La2GeCl2 in R-3m, (0001) in-plane biaxial strain of +1.6%; rev-vdW-DF2; hole mass (harmonic mean over directions) 0.807 m_e; energy relative to the unstrained cell 3.823 meV/atom; mean in-plane stress, positive in tension 1.312 GPa
C6H2B2Cl2Se4 in P-1; r2SCAN+D4 (remark: doubtful); hole mass (harmonic mean over directions) 3.178 m_e
C2H6Zn in P21/c; mTASK (remark: doubtful); hole mass (harmonic mean over directions) 3.008 m_e
CdZn3SiO6 in R3m; r²SCAN; hole mass (harmonic mean over directions) 0.715 m_e
KAsHf2O6 in Amm2, at 6 GPa; r²SCAN; hole mass (harmonic mean over directions) 1.816 m_e
C2H2N4O12 in P21/c, (010) in-plane biaxial strain of +1.2%; r²SCAN (remark: doubtful); hole mass (harmonic mean over directions) 4.492 m_e
Sc2LiNaS4 in P3m1, (0001) in-plane biaxial strain of -4.5%; r²SCAN; hole mass (harmonic mean over directions) 0.493 m_e; energy relative to the unstrained cell 41.05 meV/atom; mean in-plane stress, positive in tension -8.048 GPa
Al2AgCuS2Te2 in C2, 50% unlike-species pairs, P1 ordering; OFR2 (remark: doubtful); hole mass (harmonic mean over directions) 0.593 m_e
Mg3Sr2BaO6 in C2; r²SCAN; hole mass (harmonic mean over directions) 2.897 m_e
Ba2SrZr2PbO9 in P-3m1; GGA-PBEsol (remark: doubtful); hole mass (harmonic mean over directions) 1.209 m_e
C6H16B2Cl4N2 in P-1, (001) in-plane biaxial strain of +1.5%; r2SCAN+D3(BJ) (remark: doubtful); hole mass (harmonic mean over directions) 3.630 m_e
GaSc4YN6 in P2/m, +4.5% strain along [100], no Poisson relaxation; GGA-PBEsol (remark: doubtful: the gap is so narrow that the bands may be inverted); hole mass (harmonic mean over directions) 0.345 m_e
WNbNaO6 in P-421m, (001) in-plane biaxial strain of +1%, no out-of-plane cell relaxation; r²SCAN; hole mass (harmonic mean over directions) 3.925 m_e; energy relative to the unstrained cell 2.357 meV/atom; mean in-plane stress, positive in tension 3.370 GPa
YVS4 in I41/a; TASK; hole mass (harmonic mean over directions) 1.618 m_e
NaBrF2 in R-3m; DFT-LDA; hole mass (harmonic mean over directions) 1.060 m_e
BaGeV2O8 in P-3m1; TASK (remark: doubtful); hole mass (harmonic mean over directions) 2.018 m_e
HfSrP2O8 in P-3m1; r²SCAN; hole mass (harmonic mean over directions) 2.163 m_e
Sr2SiCN4 in C2/m, (001) in-plane biaxial strain of -2.4%, no out-of-plane cell relaxation; r²SCAN; hole mass (harmonic mean over directions) 1.191 m_e; energy relative to the unstrained cell 11.12 meV/atom; mean in-plane stress, positive in tension -4.089 GPa
4H-germanium carbide, uniaxial strain ε = -4.5% along [0001]; r²SCAN; hole mass (harmonic mean over directions) 0.386 m_e; energy relative to the unstrained cell 37.32 meV/atom; uniaxial stress, positive in tension -22.74 GPa
BiSb5Te9 in P3m1; r2SCAN+D3(BJ); hole mass (harmonic mean over directions) 0.091 m_e; shear modulus (Hill average) 20.22 GPa; Young's modulus (Hill average) 49.72 GPa; elastic constant C11 75.81 GPa; elastic constant C12 18.71 GPa
AgLi2F3 in P-3m1, P = 4.5 GPa; GGA-PBEsol (remark: doubtful); hole mass (harmonic mean over directions) 2.425 m_e
gamma-nitrogen; rSCAN (remark: doubtful); hole mass (harmonic mean over directions) 4.575 m_e
CdPbF4 in P4/mmm; mBEEF; hole mass (harmonic mean over directions) 2.448 m_e
SrMoTeO6 in P312, on the lattice of SrMnTeO6; LDA+U (remark: doubtful); hole mass (harmonic mean over directions) 2.909 m_e